Simulation summary

TlAg₂VCl₆ (space group No. 1) was studied in r2SCAN+U+rVV10, where its site moments (V) equals 1.77 μB.
Within r²SCAN, HoPd₂Sn (space group No. 225) (remark: 4f levels left out) is found to have a computed band gap of 0.0 eV.
Within r²SCAN, MnNiAu (space group Imm2) is found to have a states at the Fermi level of 0.32 per eV per atom.
Within r2SCAN+rVV10 shifted to the HSE06 gap, C₈H₁₅FN₆O₄S (space group No. 2) is found to have a refractive index at 589 nm (at 42° from b) of 1.48, a refractive index at 589 nm (at 33° from c) of 1.75 and a refractive index at 589 nm (at 34° from a) of 1.85.